Q: What does rev-vdW-DF2 give for the loss of one H atom from adsorbed CH3CHCH2 to the N/Ti-terminated TiN(100) surface, leaving CH2CHCH2* and H* (remark: not checked against measurements)?
A: The surface reaction energy ΔE, each adsorbate in its own cell is 0.42 eV.

Task: estimate the r2SCAN meta-GGA result for the recoil ejection of HfCl from the surface of hydroxylated monoclinic HfO2(001), with 7.6 bridging OH per nm², then modified (OH replaced by Cl: 0.9 per nm²) (outward-normal kick to the whole HfCl group incl. shared ligands, 5 Hf-O and 1 Cl-Hf bonds to the surface, Hf 1.80 Å below the highest atom, 1.06 nm² cell, 0 K) (remark: on a coarse k-mesh that may miss the band edges).
Answer: theoretical pre-kick E_gap of the slab 4.58 eV

Task: estimate the harmonic transition-state theory on optB88-vdW//rev-vdW-DF2 result for the reaction Rh(EtCp)(chd)* → Rh(cyclo[CH2CHCHCHCHCH])(EtCp)* + H* on Rh(211) precovered with 1.1 (EtCp) per nm² (1.78 nm² cell, chd: 1,3-cyclohexadiene) (remark: the same calculation in rev-vdW-DF2 missed its lab check on clean surfaces' barriers; an adsorbate's ring lies on the surface, and has nearly left its metal; may be too fast, as any rise to the separated fragments isn't counted).
Answer: log10(k_1/s⁻¹), forward step, T = 200 °C 7.8, log10(k_1/s⁻¹), forward step, T = 300 °C 8.8 and log10(k_1/s⁻¹), forward step, T = 400 °C 9.6

Task: estimate the r2SCAN meta-GGA result for an O atom (bonded to 3 Ga; 3.51 Å from the defect) at interstitial H (charge +1; as a hydroxyl; nearest metals Ga at 2.4 Å, Zn at 2.5 Å, Zn at 2.5 Å, Ga at 2.6 Å and Ga at 2.8 Å) in non-crystalline Ga-Zn oxide of metal composition Ga:Zn = 5:1 (remark: not checked against measurements; a learned potential made the glass; without the cell's charged background, about 0.2 eV higher per unit of positive charge; with the core hole its sign may differ).
Answer: O 1s binding energy shift without final-state effects, relative to the O average in the defect-free film 0.88 eV and O 1s binding energy shift without final-state effects, relative to the same atom in the absence of the defect 0.12 eV

Q: What does HISS give for substitutional Si on the Y site in cubic yttrium oxide (at the Y site with 6 O neighbors (average distance 2.28 Å), spin moment 1 μB in the +2 charge state and 0 μB in the +1 charge state) (remark: this method missed its lab check)?
A: The transition level ε(2+/+) measured from the VBM is 1.23 eV and the transition level ε(2+/+) measured down from the CBM is 5.19 eV.

Task: estimate the PBEsol on r2SCAN+rVV10 geometries result for a shorted capacitor of polar (Pca21) Hf0.5Zr0.5O2 (001) between Mo(110) electrodes (8 cation planes thick, ordered alloy, bcc Mo strained to fit the film, abrupt single-domain model, polarization counted from cubic fluorite, with Ta in place of the metal of the electrode's first plane at its top interface) (remark: not checked against measurements).
Answer: up-minus-down polarization difference in n-type SBH, averaged over both electrodes -0.02 eV and [E(P↑) − E(P↓)]/A 0.31 J/m2

Task: estimate the harmonic transition-state theory on RPBE//rev-vdW-DF2 result for the reaction Ti(CH3)Cl3* → Ti(CH2)Cl3* + H* on Si-terminated C54-TiSi2(111) precovered with 8.8 Si per nm² (1.36 nm² cell) (remark: only an estimate, as no saddle converged; may be too fast, as any rise to the separated fragments isn't counted; the reactant is unbound in this method, so this means little).
Answer: log10(k_1/s⁻¹), forward step, T = 200 °C 3.1, log10(k_1/s⁻¹), forward step, T = 300 °C 4.6 and log10(k_1/s⁻¹), forward step, T = 400 °C 5.6

Task: estimate the GGA-PBEsol result for an isolated C adatom on Mo(211) (remark: the same calculation in r2SCAN+rVV10 missed its lab check on barriers).
Answer: E_d (hopping, easiest direction) 1.077 eV and second-lowest directional hopping barrier for surface diffusion 1.144 eV

Task: estimate the RPBE//r2SCAN+rVV10 result for the reaction O-H* + SnBr4 → O-SnBr3* + HBr (first ligand exchange) on amorphous InGaZnO4 surface with 6.9 OH groups per square nanometer (1.16 nm² surface cell) (remark: not checked against measurements; one patch of a glass that a learned potential made).
Answer: binding energy of the reactant to the surface (negative if bound) 0.12 eV and reaction energy from separated reactants to separated products at the most favorable site found 1.12 eV

Task: estimate the ωB97M-V//ωB97X-D3(BJ) result for the gas-phase dissociation NbF5(SMe2)⁺ (in loosely held pieces) → NbF5 + Me2S⁺ (remark: not checked against measurements).
Answer: dissociation energy D_0 0.35 eV

Q: What does ωB97M-V/SMD//B3LYP-D4 give for the oxidation of SiH3-H at the Si-H bond by aqueous H2O2 in the presence of HCl (extra explicit H2O: 3, etchant: 1 M and preassociated, oxidation: single-step) (remark: this method missed its lab check)?
A: The relative Gibbs energy of the pre-reactive complex (25 °C, separated reactants as zero) is 27.7 kJ mol⁻¹, the TS free energy vs. isolated reactants (Si-O and H-O made, Si-H and O-O broken, with H transfer) at 25 °C is 147.7 kJ mol⁻¹ and the product-complex free energy at 25 °C, referenced to the free reactants is -410.8 kJ mol⁻¹.

Task: estimate the r2SCAN on r2SCAN+rVV10 geometries result for a Br atom (in BrHOSb; bonded to Sb) of the adsorbed product of the step O-SbBr2* + H2O → O-SbBr(OH)* + HBr (earlier: SbBr3 binds at O-H and loses Br as HBr) on α-cristobalite SiO2(101) with 4.9 single silanols per nm² (coverage 0.61 per nm²) (remark: the product may have lower forms).
Answer: ground-state Bader charge of Br -0.52 e

Q: What does r2SCAN+rVV10 give for a shorted capacitor of wurtzite Al0.67Sc0.33N (0001) on Mo(110) and under Ru(0001) (8 cation planes thick, ordered alloy with zigzag chains of the rarer cation, bcc Mo and hcp Ru strained to fit the film, abrupt single-domain model) (remark: not checked against measurements)?
A: The up-minus-down polarization difference in n-type SBH, averaged over both electrodes is -0.13 eV and the top-electrode voltage that equalises the energies of the two polarisation states (to first order) is 0.27 V.

Task: estimate the r2SCAN + T-matrix and Boltzmann transport result for substitutional Sr on the Si site in beta-silicon nitride (charge state -2, off-site Sr (interstitial–vacancy-like), free-carrier scattering neglected, defect concentration 1×10²⁰ cm⁻³, 300 K, RTA) (remark: this method missed its lab check on dopants that give free carriers; the defect's scattering is probably a little low; this method makes the pure crystal's conductivity far too high).
Answer: vibrational frequency below which modes carry 50% of the phonon heat flux 3.2 THz and MFP below which phonons contribute 50% of the lattice thermal conductivity 130 nm

Task: estimate the PBE0-D3(BJ)/SMD//B3LYP-D4 result for the aqueous cleavage of the Si-O bond of SiF3-OSiH3 (a cluster model of SiO2) by acetic acid (3 further explicit waters, etchant at 1 mol/L, an alternative to the lowest path found, associative path) (remark: this method missed its lab check; a structure keeps a stray imaginary mode).
Answer: overall free-energy barrier ΔG‡ (25 °C, largest climb from the reactants or any earlier minimum) 60.8 kJ mol⁻¹

Q: What does r2SCAN + a Boltzmann size-effect model give for Lu2Ni2In (Cmmm) ((011) top surface, current in that plane and perpendicular to [100], single crystal with fully diffuse surfaces, with the a axis shorter than b) (remark: not checked against measurements; its bulk resistivity comes from a calculation that missed its lab check)?
A: The square-wire resistivity at 295 K and 5 nm linewidth is 84.8 μΩ cm, the square-wire resistivity at 295 K and 10 nm linewidth is 58.2 μΩ cm and the square-wire resistivity at 295 K and 20 nm linewidth is 45.0 μΩ cm.

Task: estimate the rev-vdW-DF2 result for CH3* on Al-terminated NiAl(100) (remark: this method missed its lab check).
Answer: ΔE_ads (negative for stable adsorption) -2.71 eV and ΔE_form (ref. CH4(g) and H2(g)) -0.25 eV

Q: What does GGA-PBEsol give for Cl diffusion along the coincidence interface of Ir(111) with bcc Ta(110) (matched at 6:5 surface cells, rotated by 19.5°, Ta strained by 0.8% and -1.3%) (remark: the same calculation in r2SCAN missed its lab check; an idealized interface; metastable, as the host can rebuild around the defect)?
A: The relative energy of the substitutional Cl–vacancy pair on Ir sites, referenced to the most stable Cl state there is 0.00 eV.

Q: What does r2SCAN ΔSCF on HSE06 geometries give for an O atom (bonded to 1 H at 0.97 Å, 1 Al at 1.88 Å and 1 Zn at 1.92 Å; bonded to the added H; 0.3 Å into the amorphous Al2O3 from the interface) at an O vacancy with added 2 H (charge +4; 0.3 Å into the amorphous InGaZn4O7 from the interface) in a stack of amorphous Al2O3/amorphous InGaZn4O7 heterostructure (remark: atoms' shifts narrowly missed their lab check; one small model of the interface; includes a wider rearrangement of the stack; an unsure alignment; atoms move off their sites; the passivant doesn't stay bonded at the defect)?
A: The O 1s CLS vs. mean BE inside defect-free a-Al2O3 is 2.41 eV.

Q: What does r2SCAN meta-GGA give for wurtzite AlN with Ga on 4.17% of the cation sites and Y on 4.17% of the cation sites (stress-free, one quasi-random Al44Ga2Y2N48 cell, uniform polarization reversal through the layered hexagonal structure) (remark: not checked against measurements)?
A: The energy barrier to polarisation reversal, ΔE_b is 246.2 meV per formula unit and the reaction energy of polarization switching, E_final − E_initial, without dopant rearrangement is 0.8 meV per formula unit.

Q: What does r2SCAN + T-matrix and Boltzmann transport give for substitutional B on the In site in hexagonal indium nitride (charge +1, 1 unpaired electron, B relaxed off-site, free carriers not scattering phonons, 1e20 cm⁻³ defects, average over directions) (remark: this method missed its lab check on dopants that give free carriers; the defect's scattering is probably a little low; leaves out scattering by the defect's spin or reorientation)?
A: The κ_ph at T = 200 K is 61.4 W m-1 K-1, the κ_ph at T = 400 K is 36.3 W m-1 K-1 and the κ_ph at T = 600 K is 26.5 W m-1 K-1.

Q: What does GGA-PBEsol give for the band of the symmetric W-O stretch of O bonded to Mo and two W (mixed with the Mo-O stretch of O bonded to Mo and two W; one mode per cell) at the reacting site after the step MoO2Cl2 → MoO2Cl* + Cl* on bare W(110) (1.1 nm² cell) (remark: the product may have lower forms)?
A: The average length of the bonds undergoing the stretching vibration is 2.068 Å.

Task: estimate the r2SCAN on HSE06 geometries result for the Mg-Y pair (Mg_Al–Y_Al) in wurtzite aluminum nitride (P6_3mc) (Q = +1, S = 1, ~C1).
Answer: total net spin on aluminum atoms 0.00 electrons, total net spin on magnesium atoms 0.03 electrons, total net spin on nitrogen atoms 1.93 electrons and total net spin on yttrium atoms 0.05 electrons

Task: estimate the DD-PBE0 result for oxygen vacancy in amorphous In–Nb–O (In:Nb = 5:1) (remark: a learned potential made the glass; not checked against measurements; only 5 of 12 sites gave a value; in r2SCAN it would probably ionise first at most sites; a larger cell would probably lower r2SCAN's barrier at most sites).
Answer: σ over sites of the lowest single-hop barrier for vacancy migration, charge 0 0.34 eV

Q: What does r2SCAN meta-GGA give for a vacancy of O next to interstitial H in ZrSiO4 (I41/amd) (charge -3)?
A: The Bader effective charge of an individual O atom at a distance of 3.4 Å from the defect center is -1.50 e and the average net Bader charge of 2 oxygen atoms at a distance of 4.3 Å from the defect centre is -1.48 e.

Q: What does r2SCAN meta-GGA give for a Ga atom (bonded to 5 O; 3.78 Å from the defect) at interstitial H (charge -1; as a hydroxyl; nearest metals Ga at 2.5 Å, In at 2.6 Å, In at 2.7 Å, In at 3.0 Å and In at 3.2 Å) in amorphous In-Ga-Zn-O (In:Ga:Zn = 2:3:1) (remark: such values missed their lab check; a learned potential made the glass; it may ionize in a larger cell; metals trap two of the electrons, and in HSE06 such forms are almost never as stable as charge +1; the sign means little, as η is near 1)?
A: The ⁷¹Ga quadrupolar coupling constant C_Q is -6.5 MHz and the asymmetry parameter η of the electric field gradient tensor is 0.92.

Task: estimate the r2SCAN meta-GGA result for the Ta-H pair (Ta_Zr–H_i) in m-zirconia (ground-state configuration in each charge state) (remark: one charge would lose its carrier to a band; not checked against measurements).
Answer: transition level ε(0/−) measured from the VBM 4.18 eV, pressure coefficient of ε(0/-1) − E_V 21 meV/GPa and pressure dependence of the (0/-1) level depth below E_C, d(E_C − E_T)/dP -20 meV/GPa

Q: What does PW6B95-D3(BJ)//ωB97X-D3(BJ) give for the gas-phase abstraction Ir(MeCp)(chd) + O → Ir(cyclo[CH2CHCHCHCHCH])(MeCp) + OH (chd: 1,3-cyclohexadiene) (remark: the same calculation in ωB97M-V missed its lab check on transition metals' reaction enthalpies)?
A: The ΔH of reaction at 298 K is -60.1 kJ mol⁻¹.

Task: estimate the HSE06 on r2SCAN geometries result for an O atom (bonded to 1 In and 2 Ga; 2.78 Å from the defect) at interstitial H (charge +1; as a hydroxyl; nearest metals Ga at 2.4 Å, Ga at 2.5 Å, Ga at 2.5 Å, Zn at 2.6 Å and In at 3.1 Å) in amorphous In-Ga-Zn-O (In:Ga:Zn = 1:3:2) (remark: such values missed their lab check; a learned potential made the glass).
Answer: ¹⁷O C_Q 4.96 MHz

Q: What does rev-vdW-DF2//r2SCAN+rVV10 give for the etch step (*C)3CH + HCl(g) → (*C)3CCl + H2(g) (HCl replacing H) on H-terminated diamond(111) with a single H on every uppermost C atom (0.88 nm² supercell) (remark: not checked against measurements)?
A: The adsorption energy ΔE_ads of the unreacted species (more negative = more strongly bound) is -0.13 eV, the overall reaction energy (isolated reactants to isolated products) is 0.52 eV, the reaction energy before product desorption (relative to isolated reactants) is 0.47 eV and the desorption energy E_des of the volatile product is 0.05 eV.

Q: What does HSE06 ΔSCF on r2SCAN+rVV10 geometries give for a surface Al atom (bonded to 3 O, and to O of the adsorbate; 0.3 Å above the adsorbate-free surface's top heavy atom) beside intact adsorbed WOCl4 on bare α-Al2O3(0001) (coverage 0.73 per nm²) (remark: its lab check passed, but had no case like this; partly dissociated, with a bond stretched by over 18%; at best metastable, as a reacted form is lower; a bond of the surface opens)?
A: The aluminum 2p3/2 core-electron binding energy shift (ΔCEBE) from the same level in the substrate is 0.16 eV.

Task: estimate the GGA-PBEsol result for a CuInP2S6-type monolayer of CuYP2S6 (polarization up, relaxed from polar initial positions) (remark: not checked against measurements; another form is lower than the polar one).
Answer: absolute VBM position (referenced to the vacuum above) -6.017 eV and E_CBM − E_vac (top side) -4.142 eV